DFT results

r²SCAN run on orthorhombic ordered In0.5Al0.5N(010) surface (Pna21), film thickness 16.6 Å finished: ionization energy = 5.7 eV
r2SCAN+D3(BJ)-ATM run on hexagonal In1 N2 Zr3 (P63/mmc) finished: density of states within about 0.4 eV of the Fermi level = 0.468 states/eV per atom
HSEsol run on FeB-type zirconium monogermanide(001) surface, film thickness 5.4 Å finished: computed band gap = 0.0 eV; vs experiment: bulk ZrGe (Pnma): band gap = 0 eV (metallic, no gap)
r²SCAN run on Y2Fe2CSn2 (C2/m), (010) surface, 6.1 Å film finished: computed band gap = 0.0 eV